harmonic phonons (r2SCAN, with PBEsol+U's Born charges) run on Ca₂V₃O₈ (C2/m) finished: lowest optical phonon at Γ (negative if imaginary) by r2SCAN = 146 cm⁻¹, highest phonon at Γ without the LO shift by r2SCAN = 709 cm⁻¹, lowest phonon among the waves that double the cell (negative if imaginary) by r2SCAN = 62 cm⁻¹, most imaginary phonon (negative, or 0 if there is none) by r2SCAN = 0 cm⁻¹, top of the phonon spectrum by r2SCAN = 793 cm⁻¹, mean phonon frequency by r2SCAN = 369 cm⁻¹
r2SCAN, harmonic run on orthorhombic lanthanum yttrium oxide finished: lowest optical phonon at Γ (negative if imaginary) by r2SCAN = 64 cm⁻¹, highest phonon at Γ without the LO shift by r2SCAN = 608 cm⁻¹, lowest phonon among the waves that double the cell (negative if imaginary) by r2SCAN = -15 cm⁻¹, most imaginary phonon (negative, or 0 if there is none) by r2SCAN = -15 cm⁻¹, top of the phonon spectrum by r2SCAN = 612 cm⁻¹
r2SCAN+D4, harmonic run on Cd3I2 (C2/m) finished: lowest optical phonon at Γ (negative if imaginary) by r2SCAN = 30 cm⁻¹, highest phonon at Γ without the LO shift by r2SCAN = 196 cm⁻¹, lowest phonon among the waves that double the cell (negative if imaginary) by r2SCAN = 20 cm⁻¹, most imaginary phonon (negative, or 0 if there is none) by r2SCAN = 0 cm⁻¹, top of the phonon spectrum by r2SCAN = 198 cm⁻¹, mean phonon frequency by r2SCAN = 70 cm⁻¹
r2SCAN, harmonic run on Mn₃Co₄Ge (R-3m) finished: lowest optical phonon at Γ (negative if imaginary) by r2SCAN = 160 cm⁻¹, highest phonon at Γ without the LO shift by r2SCAN = 287 cm⁻¹, lowest phonon among the waves that double the cell (negative if imaginary) by r2SCAN = 83 cm⁻¹, most imaginary phonon (negative, or 0 if there is none) by r2SCAN = 0 cm⁻¹, top of the phonon spectrum by r2SCAN = 317 cm⁻¹, mean phonon frequency by r2SCAN = 227 cm⁻¹